DFT results

[r²SCAN] trigonal Zr3Nb2MoN6 (P3m1): cell volume per atom = 11 Å^3/atom
[BLYP] tetragonal Ni2CuIn (P4/mmm): electronic DOS in a window of about ±0.2 eV centered on the Fermi energy = 0.397 states/eV per atom, average Fermi velocity = 4.021 10⁵ m/s
[r²SCAN] cubic Sr2AuAs (Fm-3m), on the lattice of Ca2AuAs: frequency of the lowest Γ-point optical mode (negative values denote imaginary frequencies) = 89.32 cm⁻¹
[evGW0@r2SCAN] orthorhombic CdBe3Te4 (Pmm2): computed minimum vertical band gap = 2.805 eV
[r2SCAN+SOC] monoclinic CaPbC4N4S4 (C2): ΔE_f = -0.3 eV/atom
[GGA-PBEsol] orthorhombic Ba2GeSe4 (Ama2), -2.4% biaxial strain in the (001) plane, other dimensions held: computed bandgap = 1.5 eV
[GGA-PBEsol] cubic Fe2NiPb (F-43m) (remark: without LO-TO splitting): highest phonon wavenumber at q = 0 (without LO–TO splitting) = 219 cm⁻¹
[HSE] HfZr5In3N3 (Cm): electronic DOS in a window of about ±0.4 eV centered on the Fermi energy = 0.336 states/eV per atom